Computed values

Calculations on Y₂IrIn₈ (P4/mmm) with DFT-PBEsol yield a product of λ and the phonons' mean square energy of 62 meV² and a logarithmic mean energy of the phonons that couple of 11.1 meV.
With DFT-PBEsol, we obtain for delta′-Ti₂N a product of λ and the phonons' mean square energy of 397 meV² and a logarithmic mean energy of the phonons that couple of 27.4 meV.
Calculations on HfRh₆Si₄ (P6̄m2) with DFT-PBEsol yield a product of λ and the phonons' mean square energy of 155 meV² and a logarithmic mean energy of the phonons that couple of 16.6 meV.
With DFT-PBEsol, we obtain for MgHfSb (I4/mmm) a product of λ and the phonons' mean square energy of 57 meV² and a logarithmic mean energy of the phonons that couple of 13.3 meV.
With DFT-PBEsol, we obtain for TiSb2 (I4/mcm) a product of λ and the phonons' mean square energy of 40 meV² and a logarithmic mean energy of the phonons that couple of 15.6 meV.
Calculations on Pa3Te (Pm-3m) with DFT-PBEsol yield a product of λ and the phonons' mean square energy of 32 meV² and a logarithmic mean energy of the phonons that couple of 11.5 meV.
Calculations on CaRhSn₂ (Cmcm) with DFT-PBEsol yield a product of λ and the phonons' mean square energy of 63 meV² and a logarithmic mean energy of the phonons that couple of 12.7 meV.
Calculations on ScPtZn (Cmcm) with DFT-PBEsol yield a product of λ and the phonons' mean square energy of 96 meV², a logarithmic mean energy of the phonons that couple of 14.5 meV and a thermodynamic critical field at 0 K of 0 mT.
With DFT-PBEsol, we obtain for Ti₃Rh₂In₃ (P6̄2m) a product of λ and the phonons' mean square energy of 132 meV² and a logarithmic mean energy of the phonons that couple of 18.5 meV.
Calculations on β′-CuZn with DFT-PBEsol yield a product of λ and the phonons' mean square energy of 76 meV² and a logarithmic mean energy of the phonons that couple of 11.5 meV.
Calculations on Li₄Sr₃Sb₄ (Immm) with DFT-PBEsol yield a product of λ and the phonons' mean square energy of 70 meV² and a logarithmic mean energy of the phonons that couple of 14.0 meV.
With DFT-PBEsol, we obtain for LiRuAs (P4/nmm) a product of λ and the phonons' mean square energy of 100 meV² and a logarithmic mean energy of the phonons that couple of 17.8 meV.